B2GP-PLYP-D3(BJ)//ωB97X-D3(BJ) gives electron-impact ion-pair formation from gas-phase SnF(OH)2 giving Sn(OH)2⁺ and F⁻ (remark: not checked against measurements) a thermochemical reaction threshold ΔE(0 K) of 8.93 eV.